gas-phase reaction MoOF4 + SiH(OSiH3)3 → MoO(Si(OSiH3)3)F3 + HF, second reactant: a molecular model of a hydride; surface modeled: silica | transition-state theory with Eckart tunneling on PW6B95-D3(BJ)//ωB97X-D3(BJ) (remark: not checked against measurements; another of the model's groups binds in the highest saddle, which may lie too low) | log10 of the rate constant in cm³ molecule⁻¹ s⁻¹ (100 °C, high-pressure limit): -36.4 | log10 of the rate constant in cm³ molecule⁻¹ s⁻¹ (200 °C, high-pressure limit): -32.0 | log10 of the rate constant in cm³ molecule⁻¹ s⁻¹ (300 °C, high-pressure limit): -29.0 | log10 of the rate constant in cm³ molecule⁻¹ s⁻¹ (400 °C, high-pressure limit): -26.9
gas-phase reaction HfCp2Cl2 + SiH(NH2)3 → HfHCp2Cl + SiCl(NH2)3, second reactant: a molecular model of a hydride on nitride; surface modeled: silicon nitride | transition-state theory with Eckart tunneling on PBE0-D3(BJ)//ωB97X-D3(BJ) (remark: not checked against measurements) | log10 of the rate constant in cm³ molecule⁻¹ s⁻¹ (100 °C, high-pressure limit): -27.3 | log10 of the rate constant in cm³ molecule⁻¹ s⁻¹ (200 °C, high-pressure limit): -25.0 | log10 of the rate constant in cm³ molecule⁻¹ s⁻¹ (300 °C, high-pressure limit): -23.5 | log10 of the rate constant in cm³ molecule⁻¹ s⁻¹ (400 °C, high-pressure limit): -22.4
gas-phase abstraction Ir(acac)(cod) + H → Ir(cyclo[CH2CH2CHCHCH2CHCHCH])(acac) + H2, acac: acetylacetonate, cod: 1,5-cyclooctadiene | transition-state theory with Eckart tunneling on PBE0-D3(BJ)//ωB97X-D3(BJ) (remark: not checked against measurements) | log10 of the rate constant in cm³ molecule⁻¹ s⁻¹ (100 °C, high-pressure limit): -11.2 | log10 of the rate constant in cm³ molecule⁻¹ s⁻¹ (200 °C, high-pressure limit): -11.0 | log10 of the rate constant in cm³ molecule⁻¹ s⁻¹ (300 °C, high-pressure limit): -10.9 | log10 of the rate constant in cm³ molecule⁻¹ s⁻¹ (400 °C, high-pressure limit): -10.8
gas-phase HCl activation by Ru(CO)4 through oxidative addition to yield RuHCl(CO)4 | transition-state theory with Eckart tunneling on PW6B95-D3(BJ)//ωB97X-D3(BJ) (remark: the same calculation in ωB97M-V missed its lab check on rates; part of the path wasn't followed, so the barrier may be higher; overstated, as the saddle lies below the reactants; may be far slower at low pressure) | log10 of the rate constant in cm³ molecule⁻¹ s⁻¹ (100 °C, high-pressure limit): -13.0 | log10 of the rate constant in cm³ molecule⁻¹ s⁻¹ (200 °C, high-pressure limit): -13.1 | log10 of the rate constant in cm³ molecule⁻¹ s⁻¹ (300 °C, high-pressure limit): -13.1 | log10 of the rate constant in cm³ molecule⁻¹ s⁻¹ (400 °C, high-pressure limit): -13.1
gas-phase conversion of ScBr3 to Sc(SiH3)Br2 via silylation by Si2H6 with release of SiH3Br | transition-state theory with Eckart tunneling on r2SCAN-D4//ωB97X-D3(BJ) (remark: not checked against measurements) | log10 of the rate constant in cm³ molecule⁻¹ s⁻¹ (100 °C, high-pressure limit): -28.7 | log10 of the rate constant in cm³ molecule⁻¹ s⁻¹ (200 °C, high-pressure limit): -24.8 | log10 of the rate constant in cm³ molecule⁻¹ s⁻¹ (300 °C, high-pressure limit): -22.8 | log10 of the rate constant in cm³ molecule⁻¹ s⁻¹ (400 °C, high-pressure limit): -21.4
gas-phase ligand exchange Rh(CH2CHCHCH2)Cp + AlCl3 → Rh(CH2CHCHCH2)Cl + AlCpCl2 | transition-state theory with Eckart tunneling on r2SCAN-D4//ωB97X-D3(BJ) (remark: not checked against measurements; in ωB97M-V at 300 °C it's limited by the products' separation, so only an upper bound; overstated, as the saddle lies below the reactants) | log10 of the rate constant in cm³ molecule⁻¹ s⁻¹ (100 °C, high-pressure limit): -27.7 | log10 of the rate constant in cm³ molecule⁻¹ s⁻¹ (200 °C, high-pressure limit): -23.5 | log10 of the rate constant in cm³ molecule⁻¹ s⁻¹ (300 °C, high-pressure limit): -20.8 | log10 of the rate constant in cm³ molecule⁻¹ s⁻¹ (400 °C, high-pressure limit): -18.9
ligand-exchange reaction MoOCl4 + SiH3N(CH3)2 → MoO(N(CH3)2)Cl3 + SiH3Cl in the gas phase | transition-state theory with Eckart tunneling on PBE0-D3(BJ)//ωB97X-D3(BJ) (remark: not checked against measurements) | log10 of the rate constant in cm³ molecule⁻¹ s⁻¹ (100 °C, high-pressure limit): -19.6 | log10 of the rate constant in cm³ molecule⁻¹ s⁻¹ (200 °C, high-pressure limit): -19.0 | log10 of the rate constant in cm³ molecule⁻¹ s⁻¹ (300 °C, high-pressure limit): -18.5 | log10 of the rate constant in cm³ molecule⁻¹ s⁻¹ (400 °C, high-pressure limit): -18.1
gas-phase conversion of TiI4 to Ti(SiCl3)I3 via silylation by Si2Cl6 with release of SiCl3I | transition-state theory with Eckart tunneling on r2SCAN-D4//ωB97X-D3(BJ) (remark: not checked against measurements) | log10 of the rate constant in cm³ molecule⁻¹ s⁻¹ (100 °C, high-pressure limit): -49.7 | log10 of the rate constant in cm³ molecule⁻¹ s⁻¹ (200 °C, high-pressure limit): -42.5 | log10 of the rate constant in cm³ molecule⁻¹ s⁻¹ (300 °C, high-pressure limit): -37.8 | log10 of the rate constant in cm³ molecule⁻¹ s⁻¹ (400 °C, high-pressure limit): -34.5
the gas-phase addition MoOCl3 + H2O → Mo(OH)2Cl3 | transition-state theory with Eckart tunneling on ωB97M-V//ωB97X-D3(BJ) (remark: not checked against measurements; may be far slower at low pressure) | log10 of the rate constant in cm³ molecule⁻¹ s⁻¹ (100 °C, high-pressure limit): -24.9 | log10 of the rate constant in cm³ molecule⁻¹ s⁻¹ (200 °C, high-pressure limit): -22.7 | log10 of the rate constant in cm³ molecule⁻¹ s⁻¹ (300 °C, high-pressure limit): -21.2 | log10 of the rate constant in cm³ molecule⁻¹ s⁻¹ (400 °C, high-pressure limit): -20.1
gas-phase reaction MoOCl4 + Si(NH2)(OSiH3)3 → Mo(NHSi(OSiH3)3)(OH)Cl4, second reactant: a molecular model of an amino group on oxide; surface modeled: silicon oxynitride | transition-state theory with Eckart tunneling on r2SCAN-D4//ωB97X-D3(BJ) (ωB97X-V for some structures) (remark: not checked against measurements) | log10 of the rate constant in cm³ molecule⁻¹ s⁻¹ (100 °C, high-pressure limit): -32.6 | log10 of the rate constant in cm³ molecule⁻¹ s⁻¹ (200 °C, high-pressure limit): -29.4 | log10 of the rate constant in cm³ molecule⁻¹ s⁻¹ (300 °C, high-pressure limit): -27.2 | log10 of the rate constant in cm³ molecule⁻¹ s⁻¹ (400 °C, high-pressure limit): -25.7
the gas-phase abstraction Ru(EtCp)(dmpd) + H → Ru(cyclo[C(CHCH3)CHCHCHCH])(dmpd) + H2, dmpd: 2,4-dimethylpentadienyl | transition-state theory with Eckart tunneling on PW6B95-D3(BJ)//ωB97X-D3(BJ) (remark: not checked against measurements) | log10 of the rate constant in cm³ molecule⁻¹ s⁻¹ (100 °C, high-pressure limit): -12.8 | log10 of the rate constant in cm³ molecule⁻¹ s⁻¹ (200 °C, high-pressure limit): -12.4 | log10 of the rate constant in cm³ molecule⁻¹ s⁻¹ (300 °C, high-pressure limit): -12.1 | log10 of the rate constant in cm³ molecule⁻¹ s⁻¹ (400 °C, high-pressure limit): -11.9
gas-phase conversion of Al(CH3)3 to Al(SiH3)(CH3)2 via silylation by Si2H6 with release of SiH3CH3 | transition-state theory with Eckart tunneling on PW6B95-D3(BJ)//ωB97X-D3(BJ) (remark: not checked against measurements) | log10 of the rate constant in cm³ molecule⁻¹ s⁻¹ (100 °C, high-pressure limit): -31.5 | log10 of the rate constant in cm³ molecule⁻¹ s⁻¹ (200 °C, high-pressure limit): -27.9 | log10 of the rate constant in cm³ molecule⁻¹ s⁻¹ (300 °C, high-pressure limit): -25.6 | log10 of the rate constant in cm³ molecule⁻¹ s⁻¹ (400 °C, high-pressure limit): -23.9
the gas-phase oxygen transfer Co(CO)3 + N2O → CoO(CO)3 + N2 | transition-state theory with Eckart tunneling on PBE0-D3(BJ)//ωB97X-D3(BJ) (remark: the same calculation in ωB97M-V missed its lab check on rates; spin-contaminated; needs a change of spin, so may be far slower) | log10 of the rate constant in cm³ molecule⁻¹ s⁻¹ (100 °C, doublet path, high-pressure limit): -26.1 | log10 of the rate constant in cm³ molecule⁻¹ s⁻¹ (200 °C, doublet path, high-pressure limit): -23.2 | log10 of the rate constant in cm³ molecule⁻¹ s⁻¹ (300 °C, doublet path, high-pressure limit): -21.3 | log10 of the rate constant in cm³ molecule⁻¹ s⁻¹ (400 °C, doublet path, high-pressure limit): -20.0
gas-phase reaction Si(OCH3)3(CH2CH2CH3) + SiH3NHSiH3 → Si(OCH3)2(N(SiH3)2)(CH2CH2CH3) + CH3OH, second reactant: a molecular model of an imide bridge; surface modeled: silicon nitride | transition-state theory with Eckart tunneling on PBE0-D3(BJ)//ωB97X-D3(BJ) (remark: not checked against measurements) | log10 of the rate constant in cm³ molecule⁻¹ s⁻¹ (100 °C, high-pressure limit): -34.4 | log10 of the rate constant in cm³ molecule⁻¹ s⁻¹ (200 °C, high-pressure limit): -30.8 | log10 of the rate constant in cm³ molecule⁻¹ s⁻¹ (300 °C, high-pressure limit): -28.3 | log10 of the rate constant in cm³ molecule⁻¹ s⁻¹ (400 °C, high-pressure limit): -26.6
abstraction reaction Zn(CH3)2 + H → Zn(CH2)(CH3) + H2 in the gas phase | transition-state theory with Eckart tunneling on PW6B95-D3(BJ)//ωB97X-D3(BJ) | log10 of the rate constant in cm³ molecule⁻¹ s⁻¹ (100 °C, high-pressure limit): -13.9 | log10 of the rate constant in cm³ molecule⁻¹ s⁻¹ (200 °C, high-pressure limit): -13.2 | log10 of the rate constant in cm³ molecule⁻¹ s⁻¹ (300 °C, high-pressure limit): -12.7 | log10 of the rate constant in cm³ molecule⁻¹ s⁻¹ (400 °C, high-pressure limit): -12.3
the gas-phase abstraction Ru(CH2CHCHCH2)(PhEt) + Cl → Ru(cyclo[C(CHCH3)CHCHCHCHCH])(CH2CHCHCH2) + HCl, PhEt: ethylbenzene | transition-state theory with Eckart tunneling on r2SCAN-D4//ωB97X-D3(BJ) (remark: not checked against measurements; in ωB97M-V at 300 °C it's limited by collisions, so only an upper bound; overstated, as the saddle lies below the reactants; the pair may be trapped as a complex) | log10 of the rate constant in cm³ molecule⁻¹ s⁻¹ (100 °C, high-pressure limit): -9.4 | log10 of the rate constant in cm³ molecule⁻¹ s⁻¹ (200 °C, high-pressure limit): -9.4 | log10 of the rate constant in cm³ molecule⁻¹ s⁻¹ (300 °C, high-pressure limit): -9.3 | log10 of the rate constant in cm³ molecule⁻¹ s⁻¹ (400 °C, high-pressure limit): -9.3
gas-phase reaction HfI4 + cyclo[NHSiH2NHSiH2] → Hf(cyclo[NSiH2NHSiH2])I3 + HI, second reactant: a molecular model of a silazane ring of two Si; surface modeled: silicon nitride | transition-state theory with Eckart tunneling on PBE0-D3(BJ)//ωB97X-D3(BJ) (remark: not checked against measurements; a structure keeps a stray imaginary mode) | log10 of the rate constant in cm³ molecule⁻¹ s⁻¹ (100 °C, high-pressure limit): -19.2 | log10 of the rate constant in cm³ molecule⁻¹ s⁻¹ (200 °C, high-pressure limit): -18.3 | log10 of the rate constant in cm³ molecule⁻¹ s⁻¹ (300 °C, high-pressure limit): -17.6 | log10 of the rate constant in cm³ molecule⁻¹ s⁻¹ (400 °C, high-pressure limit): -17.1
gas-phase abstraction Rh(acac)(cod) + H → Rh(CH3C(O)CHC(CH2)O)(cod) + H2, acac: acetylacetonate, cod: 1,5-cyclooctadiene | transition-state theory with Eckart tunneling on PBE0-D3(BJ)//ωB97X-D3(BJ) (remark: not checked against measurements) | log10 of the rate constant in cm³ molecule⁻¹ s⁻¹ (100 °C, high-pressure limit): -12.8 | log10 of the rate constant in cm³ molecule⁻¹ s⁻¹ (200 °C, high-pressure limit): -12.4 | log10 of the rate constant in cm³ molecule⁻¹ s⁻¹ (300 °C, high-pressure limit): -12.1 | log10 of the rate constant in cm³ molecule⁻¹ s⁻¹ (400 °C, high-pressure limit): -11.8
gas-phase reaction of Nb(N(CH3)2)5 with SiH4 to form Nb(N(CH3)2)4(SiH3) and HN(CH3)2 | transition-state theory with Eckart tunneling on PW6B95-D3(BJ)//ωB97X-D3(BJ) (remark: not checked against measurements) | log10 of the rate constant in cm³ molecule⁻¹ s⁻¹ (100 °C, high-pressure limit): -30.1 | log10 of the rate constant in cm³ molecule⁻¹ s⁻¹ (200 °C, high-pressure limit): -26.7 | log10 of the rate constant in cm³ molecule⁻¹ s⁻¹ (300 °C, high-pressure limit): -24.5 | log10 of the rate constant in cm³ molecule⁻¹ s⁻¹ (400 °C, high-pressure limit): -22.8
ligand-exchange reaction MoOF4 + SiH3N(CH3)2 → MoO(N(CH3)2)F3 + SiH3F in the gas phase | transition-state theory with Eckart tunneling on ωB97M-V//ωB97X-D3(BJ) (ωB97X-V for some structures) (remark: not checked against measurements; overstated, as the saddle lies below the reactants) | log10 of the rate constant in cm³ molecule⁻¹ s⁻¹ (100 °C, high-pressure limit): -13.1 | log10 of the rate constant in cm³ molecule⁻¹ s⁻¹ (200 °C, high-pressure limit): -13.7 | log10 of the rate constant in cm³ molecule⁻¹ s⁻¹ (300 °C, high-pressure limit): -14.0 | log10 of the rate constant in cm³ molecule⁻¹ s⁻¹ (400 °C, high-pressure limit): -14.2
the gas-phase reaction Hf(CH3)2Cp2 + HOSiH2OSiH2OH → Hf(OSiH2OSiH2OH)(CH3)Cp2 + CH4, path: proton relay through the neighboring OH; second reactant: a molecular model of a pair of neighbouring silanols; surface modeled: silica | transition-state theory with Eckart tunneling on ωB97M-V//ωB97X-D3(BJ) (remark: not checked against measurements; the direct proton transfer may be lower) | log10 of the rate constant in cm³ molecule⁻¹ s⁻¹ (100 °C, high-pressure limit): -18.8 | log10 of the rate constant in cm³ molecule⁻¹ s⁻¹ (200 °C, high-pressure limit): -18.6 | log10 of the rate constant in cm³ molecule⁻¹ s⁻¹ (300 °C, high-pressure limit): -18.4 | log10 of the rate constant in cm³ molecule⁻¹ s⁻¹ (400 °C, high-pressure limit): -18.3
abstraction reaction MoF5 + CH3 → MoF4 + CH3F in the gas phase | transition-state theory with Eckart tunneling on PBE0-D3(BJ)//ωB97X-D3(BJ) (remark: not checked against measurements) | log10 of the rate constant in cm³ molecule⁻¹ s⁻¹ (100 °C, high-pressure limit): -15.4 | log10 of the rate constant in cm³ molecule⁻¹ s⁻¹ (200 °C, high-pressure limit): -14.8 | log10 of the rate constant in cm³ molecule⁻¹ s⁻¹ (300 °C, high-pressure limit): -14.4 | log10 of the rate constant in cm³ molecule⁻¹ s⁻¹ (400 °C, high-pressure limit): -14.0
gas-phase reaction RuO4 + SiCl(OSiH3)3 → RuO3(OSi(OSiH3)3)Cl, second reactant: a molecular model of a chloride; surface modeled: silica | transition-state theory with Eckart tunneling on r2SCAN-D4//ωB97X-D3(BJ) (remark: not checked against measurements) | log10 of the rate constant in cm³ molecule⁻¹ s⁻¹ (100 °C, high-pressure limit): -33.3 | log10 of the rate constant in cm³ molecule⁻¹ s⁻¹ (200 °C, high-pressure limit): -29.6 | log10 of the rate constant in cm³ molecule⁻¹ s⁻¹ (300 °C, high-pressure limit): -27.2 | log10 of the rate constant in cm³ molecule⁻¹ s⁻¹ (400 °C, high-pressure limit): -25.4
bimolecular gas-phase exchange Rh(CH2CHCH2)3 + AlI3 → Rh(CH2CHCH2)2I + Al(CH2CHCH2)I2 | transition-state theory with Eckart tunneling on r2SCAN-D4//ωB97X-D3(BJ) (remark: not checked against measurements; overstated, as the saddle lies below the reactants) | log10 of the rate constant in cm³ molecule⁻¹ s⁻¹ (100 °C, high-pressure limit): -14.5 | log10 of the rate constant in cm³ molecule⁻¹ s⁻¹ (200 °C, high-pressure limit): -13.7 | log10 of the rate constant in cm³ molecule⁻¹ s⁻¹ (300 °C, high-pressure limit): -14.1 | log10 of the rate constant in cm³ molecule⁻¹ s⁻¹ (400 °C, high-pressure limit): -14.5
formation of RuO3(CH3O)(OH) from RuO4 and CH3OH via gas-phase addition | transition-state theory with Eckart tunneling on PW6B95-D3(BJ)//ωB97X-D3(BJ) (remark: not checked against measurements; may be far slower at low pressure) | log10 of the rate constant in cm³ molecule⁻¹ s⁻¹ (100 °C, high-pressure limit): -29.4 | log10 of the rate constant in cm³ molecule⁻¹ s⁻¹ (200 °C, high-pressure limit): -26.1 | log10 of the rate constant in cm³ molecule⁻¹ s⁻¹ (300 °C, high-pressure limit): -23.9 | log10 of the rate constant in cm³ molecule⁻¹ s⁻¹ (400 °C, high-pressure limit): -22.3
homogeneous gas-phase protolytic reaction between MoOCl4 and CH3OH producing MoO(CH3O)Cl3 and HCl | transition-state theory with Eckart tunneling on PW6B95-D3(BJ)//ωB97X-D3(BJ) (remark: the same calculation in ωB97M-V missed its lab check on rates) | log10 of the rate constant in cm³ molecule⁻¹ s⁻¹ (100 °C, high-pressure limit): -15.5 | log10 of the rate constant in cm³ molecule⁻¹ s⁻¹ (200 °C, high-pressure limit): -15.3 | log10 of the rate constant in cm³ molecule⁻¹ s⁻¹ (300 °C, high-pressure limit): -15.0 | log10 of the rate constant in cm³ molecule⁻¹ s⁻¹ (400 °C, high-pressure limit): -14.8
bimolecular gas-phase exchange SiF4 + Si2H6 → SiHF3 + SiH3SiH2F | transition-state theory with Eckart tunneling on ωB97M-V//ωB97X-D3(BJ) (remark: not checked against measurements) | log10 of the rate constant in cm³ molecule⁻¹ s⁻¹ (100 °C, high-pressure limit): -37.2 | log10 of the rate constant in cm³ molecule⁻¹ s⁻¹ (200 °C, high-pressure limit): -32.2 | log10 of the rate constant in cm³ molecule⁻¹ s⁻¹ (300 °C, high-pressure limit): -28.9 | log10 of the rate constant in cm³ molecule⁻¹ s⁻¹ (400 °C, high-pressure limit): -26.6
the gas-phase reaction HCl + Si(NH2)3 → H + SiCl(NH2)3, second reactant: a molecular model of a K centre, which is a threefold Si with an unpaired electron; surface modeled: silicon nitride | transition-state theory with Eckart tunneling on ωB97M-V//ωB97X-D3(BJ) (remark: not checked against measurements) | log10 of the rate constant in cm³ molecule⁻¹ s⁻¹ (100 °C, high-pressure limit): -18.0 | log10 of the rate constant in cm³ molecule⁻¹ s⁻¹ (200 °C, high-pressure limit): -16.9 | log10 of the rate constant in cm³ molecule⁻¹ s⁻¹ (300 °C, high-pressure limit): -16.2 | log10 of the rate constant in cm³ molecule⁻¹ s⁻¹ (400 °C, high-pressure limit): -15.7
gas-phase conversion of SiH2I2 to SiH3SiH2I via silylation by SiH4 with release of HI | transition-state theory with Eckart tunneling on ωB97M-V//ωB97X-D3(BJ) (remark: not checked against measurements) | log10 of the rate constant in cm³ molecule⁻¹ s⁻¹ (100 °C, high-pressure limit): -42.0 | log10 of the rate constant in cm³ molecule⁻¹ s⁻¹ (200 °C, high-pressure limit): -35.8 | log10 of the rate constant in cm³ molecule⁻¹ s⁻¹ (300 °C, high-pressure limit): -31.7 | log10 of the rate constant in cm³ molecule⁻¹ s⁻¹ (400 °C, high-pressure limit): -28.7
formation of Mo(NH2)(OH)Cl3 from MoOCl3 and NH3 via gas-phase addition | transition-state theory with Eckart tunneling on r2SCAN-D4//ωB97X-D3(BJ) (remark: not checked against measurements; may be far slower at low pressure; the pair may be trapped as a complex) | log10 of the rate constant in cm³ molecule⁻¹ s⁻¹ (100 °C, high-pressure limit): -26.1 | log10 of the rate constant in cm³ molecule⁻¹ s⁻¹ (200 °C, high-pressure limit): -23.7 | log10 of the rate constant in cm³ molecule⁻¹ s⁻¹ (300 °C, high-pressure limit): -22.0 | log10 of the rate constant in cm³ molecule⁻¹ s⁻¹ (400 °C, high-pressure limit): -20.8
gas-phase conversion of Zn(CH3)2 to Zn(SiH3)(CH3) via silylation by SiH4 with release of CH4 | transition-state theory with Eckart tunneling on CCSD(T)//ωB97X-D3(BJ) (remark: not checked against measurements; its basis overbinds saddles with such heavy atoms, so the barrier is probably too low) | log10 of the rate constant in cm³ molecule⁻¹ s⁻¹ (100 °C, high-pressure limit): -36.7 | log10 of the rate constant in cm³ molecule⁻¹ s⁻¹ (200 °C, high-pressure limit): -31.6 | log10 of the rate constant in cm³ molecule⁻¹ s⁻¹ (300 °C, high-pressure limit): -28.1 | log10 of the rate constant in cm³ molecule⁻¹ s⁻¹ (400 °C, high-pressure limit): -25.6
gas-phase oxygen atom transfer reaction MoO3 + CO → MoO2 + CO2 | transition-state theory with Eckart tunneling on ωB97M-V//ωB97X-D3(BJ) (remark: this method missed its lab check on rates; in ωB97M-V at 300 °C it's limited by the products' separation, so only an upper bound; part of the path wasn't followed, so the barrier may be higher; needs a change of spin, so may be far slower; overstated, as the saddle lies below the reactants; the pair may be trapped as a complex) | log10 of the rate constant in cm³ molecule⁻¹ s⁻¹ (100 °C, singlet path, high-pressure limit): -12.2 | log10 of the rate constant in cm³ molecule⁻¹ s⁻¹ (200 °C, singlet path, high-pressure limit): -11.5 | log10 of the rate constant in cm³ molecule⁻¹ s⁻¹ (300 °C, singlet path, high-pressure limit): -11.0 | log10 of the rate constant in cm³ molecule⁻¹ s⁻¹ (400 °C, singlet path, high-pressure limit): -10.8